First-principles data

Ge4SSe3 in Pm, under 6 GPa pressure / rev-vdW-DF2 / maximum first-shell bond length around germanium 2.575 Å / volume strain ε_V -12.61 %